Calculated properties

Crystal, Space group, Theory, ρ [g/cm3], Formation energy with respect to competing phases [meV/atom], Cohesion energy [eV/atom], Total density of states (TDOS) at EF [per eV per atom]
Zr2IrSn, "P-1, #2", r2SCAN, 9.94, 10, 6.24, 0.52